Simulation summary

Mg at the Rh/TiN coincidence phase boundary with (111) planes facing each other and N-terminated TiN, on the highest-compression Rh site, 1 solute per 1.00 nm², 16:13 surface-cell ratio, 13.9° in-plane rotation, TiN under -0.4% and -0.4% strain
functional: r2SCAN
remark: not checked against measurements; an idealized interface, with no sites tried inside the TiN
segregation energy from substitutional solution in bulk rhodium (negative when the solute is bound): -0.94 eV

Zr segregated at the Σ3 (112)[1-10] symmetric tilt grain boundary in fcc Rh, one impurity atom per 0.71 nm²
functional: PBEsol
remark: the same calculation in r2SCAN missed its lab check
E_seg at the most favorable segregation site, relative to a substitutional site in bulk Rh (negative if bound): -0.42 eV